DFT results

Q: What does AM05 give for a (100) slab of tantalum diboride (TaB$_2$) in I4$_1$/amd, no. 141 (9.5 Å slab)?
A: The workfunction is 4.81 eV.
In the lab, TaB2 (P6/mmm) shows a work function of 4.06 eV (extrapolated to 0 K from linear high-temperature dependence).

Q: What does DFT (PBEsol) give for the TiV$_3$ (101) surface in P4/nmm, no. 129 (8.7 Å slab)?
A: The workfunction is 3.77 eV.

Q: What does hybrid DFT (HSE06) give for the (001) surface of Zr2Sn in Pnma (9.1 Å film)?
A: The workfunction is 3.17 eV.

Q: What does HSE06+D3(BJ) give for a sheet of Hf2TaS5Te in Cm (2 layers) (remark: doubtful)?
A: The workfunction is 4.82 eV.

Q: What does DFT (r2SCAN) give for a thin (110)-oriented layer of ZrTiCoPd (~8 Å thick, indexed on the ordered crystal's axes, outermost Co replaced by Ir)?
A: The workfunction is 3.95 eV.

Task: estimate the hybrid DFT (HSE06) result for the (10-10) surface of Ca2MgIn6 in P-3m1 (11.1 Å film).
Answer: workfunction 3.51 eV

Task: estimate the hybrid DFT (HSE06) result for a thin (001)-oriented layer of BaY$_3$Ru (~13 Å thick, indexed on the ordered crystal's axes, outermost Ba replaced by Sr) (remark: doubtful).
Answer: workfunction 2.89 eV

Task: estimate the HISS result for a thin (010)-oriented layer of Mg$_2$PtAg$_3$O$_6$ (~14 Å thick ({11-20} of the parent hexagonal lattice), outermost Mg replaced by Sr).
Answer: workfunction 3.89 eV

Task: estimate the DFT (r2SCAN) result for the (110) surface of Zr5RuFe4 in P4/mmm (8.9 Å film) (remark: doubtful).
Answer: workfunction 4.16 eV

Task: estimate the DFT (r2SCAN) result for the PdAg$_3$ (100) surface in Pmmn, no. 59 (4.7 Å slab).
Answer: workfunction 4.71 eV

Task: estimate the hybrid DFT (HSE06) result for the TiPtCuAl (110) surface in F$\bar{4}$3m, no. 216 (10.8 Å slab).
Answer: workfunction 4.34 eV

Q: What does DFT (PBEsol) give for a (10-10) film of YRhZn (about 12 Å thick (on the ordered crystal's own axes), with Co for the outermost Rh)?
A: The workfunction is 3.11 eV.

Q: What does optPBE-vdW give for the (001) surface of Sc4FeTe in C2/c (5.1 Å film)?
A: The workfunction is 3.41 eV.

Task: estimate the hybrid DFT (HSE06) result for a (110) film of NiAl5 (about 8 Å thick, with Cu for the outermost Al).
Answer: workfunction 4.33 eV

Task: estimate the DFT (PBEsol) result for the KRuTeO$_6$ (11$\bar{2}$0) surface in P312, no. 149 (10.4 Å slab) (remark: not the ground state; doubtful: the run may have ended in a false, metastable or unconverged electronic or spin state).
Answer: workfunction 5.48 eV

Task: estimate the SG4 result for a thin (110)-oriented layer of PdCu$_4$Zn$_5$ (around 8 Å in thickness).
Answer: workfunction 4.59 eV

Task: estimate the hybrid DFT (HSE06) result for the PtIn$_5$ (100) surface in P2$_1$/m, no. 11 (12.5 Å slab).
Answer: workfunction 4.13 eV

Task: estimate the DFT (PBEsol) result for the (110) surface of NbRhAl2 in P4/mmm (8.3 Å film).
Answer: workfunction 4.42 eV

Q: What does rev-vdW-DF2 give for a (010) film of La3Bi7 (about 13 Å thick) (remark: doubtful)?
A: The workfunction is 3.67 eV.

Task: estimate the rev-vdW-DF2 result for the BaSrPdGa (11$\bar{2}$0) surface in R3m, no. 160 (4.4 Å slab).
Answer: workfunction 2.86 eV

Task: estimate the SCAN+rVV10 result for a 2D sheet of zirconium tritelluride (ZrTe$_3$) in P2$_1$/m, no. 11 (3-layer slab) (remark: doubtful).
Answer: workfunction 4.97 eV

Q: What does BEEF-vdW give for the Y$_2$Pt$_3$Cu (10$\bar{1}$0) surface in P6$_3$/mmc, no. 194 (14.1 Å slab)?
A: The workfunction is 3.62 eV.

Q: What does SOGGA give for a thin (11$\bar{2}$0)-oriented layer of RbTeF$_6$ (~8 Å thick, indexed on the ordered crystal's axes, outermost F replaced by Cl)?
A: The workfunction is 6.66 eV.

Q: What does DFT (PBEsol) give for a thin (100)-oriented layer of BaAg$_2$Ge$_2$ (ca. 9 Å thick, outermost silver exchanged for cadmium)?
A: The workfunction is 3.63 eV.